1. InGa₂Te₃ [C2/m]: hybrid DFT (HSE06) calculated min. direct gap 1.63 eV, calculated E_gap with SO coupling 1.54 eV, calculated direct band gap with SOC 1.55 eV
2. BeInAlSe₄ [I-4]: hybrid DFT (HSE06) calculated min. direct gap 2.61 eV, calculated E_gap with SO coupling 2.47 eV, calculated direct band gap with SOC 2.47 eV